compound  method  m$_{spin}$(Gd) [Bohr magnetons]
cubic Laves phase GdIr$_2$  PBE0  7.13